## N-on-O substitution near the SiO2/polar Al0.25Ga0.75N interfaces, 5.5 Å from the N-face Al0.25Ga0.75N (000-1) interface (interface 2) into the amorphous SiO2, bonded to 2 Si
HISS results
remark: one site in one model; not converged with the cell's size; the same calculation in HSE06 missed its lab check
effective correlation energy U (charge +1): 1.14 eV

## clean alpha-Al2O3 (1-102), ordered monolayer of the sulfonic acid C12H26O3S (R-SO3H → RSO3* + H*, R = dodecyl, H* on a surface anion), surface density 2.74 molecules per nm², 2 in each cell
optB88-vdW on rev-vdW-DF2 geometries results
remark: this kind of calculation missed its lab check; such changes were mostly too negative
change in work function on coating (the step in the vacuum level, with no band bending): -0.73 eV

## F interstitial transport along the (011) twin in MnP-structured NiSi
r²SCAN results
remark: not checked against measurements; some host atoms leave their sites in the lowest form
segregation energy from the same defect in bulk NiSi (negative if bound): -0.58 eV

## boron nitride (F-43m), B primary knock-on atom (PKA), 51.4 eV PKA bonded to 4 N, 184-atom supercell, 0 K, recoil along [1 1 0.17], 28° from the direction to a bonded neighbor, impact parameter 0.3 Å relative to the B atom 2.5 Å ahead, single trajectory
HSE06 on r2SCAN geometries results
remark: not checked against measurements
energy stored in the relaxed damage: 14.42 eV

## protolytic cleavage of a ligand from ZrCl4 by HN(CH3)2 yielding Zr(N(CH3)2)Cl3 and HCl in the gas phase
CCSD(T)//ωB97X-D3(BJ) results
remark: the same calculation in ωB97M-V missed its lab check on transition metals' reaction enthalpies
reaction enthalpy at 298 K: 51.0 kJ/mol

## amorphous In-Ga-Zn oxide (In:Ga:Zn = 1:3:6), In atom (bonded to 5 O; 3.49 Å from the defect) at interstitial H (charge -1; as H on metal; nearest metals Zn at 1.7 Å, Zn at 1.7 Å, Ga at 2.9 Å, Zn at 3.1 Å and Ga at 3.4 Å)
HSE06 on r2SCAN geometries results
remark: such values missed their lab check, which had only other elements; a learned potential made the glass; usually not the lowest form at this charge
quadrupole coupling C_Q of ¹¹⁵In: -160 MHz

## 4H-SiC/SiO2 heterostructure formed on the polar faces, Si atom (bonded to 4 C at 1.84 to 1.88 Å; bonded to the added C; 5.8 Å into the 4H-SiC from the interface at the Si face (0001) of 4H-SiC) at interstitial C (charge +1; spin moment 1 μB; 6.8 Å into the 4H-SiC from the interface at the Si face (0001) of 4H-SiC) in a stack
r2SCAN ΔSCF on HSE06 geometries results
remark: atoms' shifts narrowly missed their lab check; one small model of the interface; the mean of any spin-split line; the frozen core made Si's shifts 12% too large in test molecules
core-level Si 2p binding-energy shift (relative to the mean line inside the 4H-SiC without the defect): 0.46 eV

## SiO2(101) (α-cristobalite, 4.9 single silanols/nm²), band of the Si-O stretch of OH bonded to La and Si (one mode per cell) at the reacting site after the step La-O-H* + Hf(NMe2)4 → La-O-Hf(NMe2)3* + HNMe2 (earlier: LaCp3 binds at O-H and loses Cp as CpH, then H2O replaces the grafted group's Cp with OH, releasing CpH (twice)), supercell cross-section 1.6 nm²
r2SCAN+rVV10 results
remark: not checked against measurements; other bonds also changed, which the equation doesn't show; the product may have lower forms
infrared intensity (per cell, field normal to the surface): 17 km/mol

## amorphous oxide of In and Ga in the atomic ratio 3:1, In atom (bonded to 7 O; to 6 O without the defect; 2.70 Å from the defect) at interstitial H (charge +1; as a hydroxyl; nearest metals In at 2.7 Å, In at 2.7 Å, In at 2.8 Å, In at 2.9 Å and In at 3.0 Å)
r²SCAN results
remark: not checked against measurements; a learned potential made the glass; includes a lasting rearrangement of the glass; without the cell's charged background, about 0.2 eV higher per unit of positive charge; with the core hole its sign may differ
initial-state In 1s binding-energy shift (relative to its element's mean in the defect-free film): -0.03 eV
initial-state In 1s binding-energy shift (relative to the same atom without the defect): 0.14 eV

## Si(100)-(2×1) with every dimer capped by one OH and one H, the OH groups aligned on one side of the row, N atom (in C6H19AlN3; bonded to H, 2 C and Al) of reacted Al(NMe2)3 (turned into C6H19AlN3 (with H from the slab, on O)), coverage = 0.85/nm2
HSE06 ΔSCF on r2SCAN+rVV10 geometries results
remark: not checked against measurements; the surface is metastable, as it has a lower form; other products may be lower
core-level N 1s binding-energy shift (relative to N bonded to 2 C and Al in gaseous Al(NMe2)3): 2.43 eV

## reaction Ir(MeCp)* → Ir(cyclo[C(CH2)CHCHCHCH])* + H* on Ir(100)
rev-vdW-DF2 results
remark: this method puts whole depositions too far uphill; an adsorbate's ring lies on the surface, and has nearly left its metal
reaction energy (each species adsorbed separately): -0.53 eV

## bare InP(110) surface, surface In atom (bonded to 2 P, and to F and N of the adsorbate; 0.5 Å below the adsorbate-free surface's top heavy atom) beside reacted NF3 (split into N (on In and P), 2 × F (on P) and F (on In)), coverage = 0.68/nm2
HSE06 ΔSCF on r2SCAN+rVV10 geometries results
remark: its lab check passed, but had no case like this; other products may be lower
core-level In 3d5/2 binding-energy shift (relative to the substrate's own line): 0.15 eV

## the aqueous cleavage of the Si-O bond of Si(OH)2-O in the ring Si(OH)2O(SiH2O)3 (a cluster model of SiO2) by two HF, 3 further explicit waters, etchant at 1 mol/L, its parts already together, associative path
ωB97M-V/C-PCM//B3LYP-D4 results
remark: this method missed its lab check
Gibbs energy barrier at 25 °C (largest rise from the reactants or any minimum reached first): 63.4 kJ/mol
log10 of the Eyring rate per bond in s⁻¹ (25 °C, 1 mol/L of preassociated etchant): 1.7

## rutile tin dioxide, complex of Sn-site Nb and O-site N, lowest-energy configuration for each charge state
HSE results
remark: the pair may not be bound; its two charges lie on unlike sites or axes; not checked against measurements
transition level above valence band (+1/0): 1.40 eV
pressure coefficient of the transition level's height above the valence band (+1/0): -6 meV/GPa
pressure coefficient of the transition level's depth below the conduction band (+1/0): 61 meV/GPa

## free-standing (001) slab of monoclinic (P21/c) ZrO2 with 6 cation layers, 2×1 surface cell, unpassivated surfaces, 1 Mg_Zr and 1 V_O per 54 Å² supercell, dopants in the first (outermost) cation layer
r2SCAN+rVV10 results
remark: this method missed its lab check; the doped film is only metastable with the dopants in the middle
segregation energy from the film's middle (negative if favorable): -1.428 eV per Mg

## zinc-blende GaAs (F-43m), Zn on Ga's site next to a vacancy of Ga, net spin 0 μB at charge -2 and 1 μB at charge -3
r²SCAN results
remark: the same atoms are lower as another defect; the spin is unsure; the pair isn't bound at some charges; other motions may carry the capture; such barriers missed their lab check, and real ones can be far lower
Marcus capture barrier (hole capture at charge -3): 0.78 eV

## low-density amorphous structure of InGaZnO4 at 4.75 grams per cubic centimetre, O atom (bonded to 1 In and 3 Zn; 2.73 Å from the defect) at two interstitial H from a split H2 (charge 0; as one H on metal and a hydroxyl; the metals nearest to either H are Zn at 1.9 Å, In at 1.9 Å, Ga at 2.4 Å, In at 2.5 Å and Zn at 3.2 Å)
LAK on r2SCAN geometries results
remark: such values missed their lab check; a learned potential made the glass; the sign means little, as η is near 1
quadrupole coupling C_Q of ¹⁷O: 1.49 MHz

## subsurface interstitial F under the Al-terminated γ-TiAl(110) surface, indices of the four-atom cell, the most weakly bound atom of an adsorbed layer of 4.4 F atoms/nm² (3 per cell), with the others left on the surface, most stable site up to 2.15 Å deep
rev-vdW-DF2 results
height of F above the clean surface's top atoms: -2.48 Å
distance from F to the nearest Al: 1.82 Å
distance from F to the nearest Ti: 2.16 Å
distance from F to the nearest other F of the layer: 2.64 Å
Bader charge of F: -0.98 e

## the aqueous equilibrium [VO(H2O)5]²⁺ + H3SiO4⁻ ⇌ [VO(H3SiO4)(H2O)4]⁺ + H2O, ligand, in any protonation state: silicate
ωB97M-V/SMD//B3LYP-D4 with 12 explicit outer waters results
remark: this method missed its lab check; the method's mean absolute error on like measurements is 2.5 log units; a structure keeps a stray imaginary mode
log10 of the binding constant at 25 °C: 9.6
standard Gibbs energy of reaction at 25 °C: -54.6 kJ/mol

## non-crystalline In–Ga–Zn oxide with [In]:[Ga]:[Zn] = 3:2:1, O atom (bonded to 2 In, 1 Ga and 1 Zn; 3.06 Å from the defect) at an O vacancy holding one H (charge -1; as H on metal; the missing O was bonded to 1 In, 2 Ga and 1 Zn; nearest metals Ga at 1.8 Å, Ga at 2.2 Å, In at 2.5 Å, Ga at 3.0 Å and Zn at 3.2 Å)
r²SCAN results
remark: such values missed their lab check; a learned potential made the glass; it may ionize in a larger cell; metals trap two of the electrons, and in HSE06 such forms are almost never as stable as charge +1; includes a lasting rearrangement of the glass
quadrupole coupling C_Q of ¹⁷O: 3.14 MHz
field-gradient asymmetry η: 0.77

## hafnia (Pca21), complex of Hf-site Ti and Hf-site Mg, charge -1, spin 1/2, about C1 symmetry, nucleus: O with 3 Hf at 2.05 to 2.15 Å, 2.76 Å from the atom with the most spin
r2SCAN on HSE06 geometries results
remark: this charge is never the stable one; the electron may be partly the host's own
quadrupole coupling eQVzz/h of ¹⁷O: 2.19 MHz
net spin on the atom (in its Voronoi cell): 0.025 electrons

## HZO (Pc), complex of a H interstitial defect and an O vacancy, on the O sublattice with 1 Hf and 2 Zr neighbours, average bond length 2.11 Å, total magnetization 0 μB for q = -1 and 1 μB for q = -2, in a metastable structure at q = -1
DD-r2SCAN results
remark: a lower electronic state was found; such barriers missed their lab check, and real ones can be far lower
classical capture barrier from the configuration-coordinate curves (electron capture at charge -1): 0.00 eV
Marcus capture barrier (electron capture at charge -1): 0.00 eV

## the reaction Al(CH3)2Cl* → Al(CH3)2* + Cl* on Al/Ir-terminated IrAl(110) precovered with 3.9 Al per nm², 1.02 nm² cell
harmonic transition-state theory on optB88-vdW//rev-vdW-DF2 results
remark: the same calculation in rev-vdW-DF2 missed its lab check on clean surfaces' barriers; may be too fast, as any rise to the separated fragments isn't counted
log10 of the reaction probability per collision from the gas (300 °C): 0.0

## P substituting for Al at the coincidence interface of RuAl(110) with N-terminated TiN(111), one solute atom per 1.64 nm², matched at 13:21 surface cells, rotated by 11.3°, TiN strained by 1.7% and -1.2%
GGA-PBEsol results
remark: not checked against measurements; an idealized interface, with no sites tried inside the TiN
segregation energy from a substitutional site in bulk RuAl (negative if bound) (most stable site): 0.04 eV

## H_i in a-In-Si-Zn-O (In:Si:Zn = 3:1:2), 145-atom cell, configuration 4
HSE06 (relaxed in HSE06) + transition-state theory with r2SCAN prefactors results
remark: a learned potential made the glass; the activation energy is too high, to judge by measurements on In-Ga-Zn oxides
activation energy of the defect's diffusivity (charge +1, 100 to 400 °C): 1.13 eV
log10 of the diffusivity's Arrhenius prefactor in cm²/s (charge +1, 100 to 400 °C): -1.4

## wurtzite AlN (P63mc), Hf on Al's site next to S on N's site, charge 0, spin 1, about C3v symmetry, nucleus: S with 3 Al at 2.19 Å and 1 Hf at 2.40 Å, part of the defect, 2.4 Å from the atom with the most spin
PBEsol on HSE06 geometries results
remark: the isotropic part lacks core polarization
isotropic ³³S hyperfine coupling a: -9.74 MHz
axial ³³S hyperfine coupling b (A∥ = a + 2b): -0.46 MHz

## NH2/OH/NH-terminated a-Si2N2O (1.7, 3.4 and 3.4 groups/nm², respectively), etch step (*NH)2(*O)SiF + HF(g) → (*NH)2SiF2 + *OH (HF breaking the Si-O back bond, with a neighbouring group of the surface as the proton's relay), Si site with initial bond lengths Si–F 1.59 Å, Si–O 1.64 Å, Si–N 1.69 and 1.71 Å, 1.64 Å bond cleaved, 1.18 nm² cell
transition-state theory on rev-vdW-DF2//r2SCAN+rVV10 results
remark: r2SCAN+rVV10 missed its lab check on barriers; its edge-sharing tetrahedra may be unusually reactive; one patch of a glass that a learned potential made; one site of one small amorphous model; the surface is metastable, as it has a lower form
log10 of the rate of crossing the barrier in s⁻¹ (from the gas at 1 Torr, per free site, 250 °C): -2.8
log10 of the rate of crossing the barrier in s⁻¹ (from the gas at 1 Torr, per free site, 600 °C): -0.3
log10 of the rate constant of crossing the barrier in s⁻¹ (from the adsorbed state, 25 °C): -12.4
log10 of the rate constant of crossing the barrier in s⁻¹ (from the adsorbed state, 250 °C): -1.2
log10 of the rate constant of crossing the barrier in s⁻¹ (from the adsorbed state, 600 °C): 4.8

## non-crystalline In–Ga–Zn oxide with [In]:[Ga]:[Zn] = 10:1:1, O atom (bonded to 2 In and 1 Ga; 3.73 Å from the defect) at interstitial H (charge +1; as a hydroxyl; nearest metals In at 2.6 Å, In at 2.6 Å, Zn at 2.7 Å, In at 2.8 Å and In at 3.3 Å)
LAK on r2SCAN geometries results
remark: such values missed their lab check; a learned potential made the glass
quadrupole coupling C_Q of ¹⁷O: 3.91 MHz

## clean silver (111) surface, ordered monolayer of the phosphonic acid C11H25O4P (R-PO(OH)2 → RPO3H* + ½ H2, R = 11-hydroxyundecyl), surface density 3.97 molecules per nm², 2 in each cell
rev-vdW-DF2 results
remark: this kind of calculation missed its lab check; such tilts were far too large
mean tilt of the tails from the surface normal: 45.5 degrees

## unfunctionalized (10-10) face of ZnO in the wurtzite structure, W atom (in F5W; bonded to 5 F, and to O of the surface) of the adsorbed product of the step WF6 → WF5* + F*, coverage = 0.75/nm2
r2SCAN ΔSCF on r2SCAN+rVV10 geometries results
remark: not checked against measurements; the product may have lower forms; less sure for a transition metal in a compound
initial-state part of the W 4f7/2 shift (relative to W bonded to 6 F in gaseous WF6): -1.23 eV

## reaction NO* → N* + O* on Al/Cu-terminated θ-CuAl2(101)
r2SCAN+rVV10//rev-vdW-DF2 results
remark: not checked against measurements; the surface itself rearranges
reaction energy (each species adsorbed separately): -3.41 eV

## molybdenum phosphide (P-6m2), Mo-site Hf
r²SCAN results
remark: not checked against measurements
solution energy (against bulk Hf and bulk Mo): -0.65 eV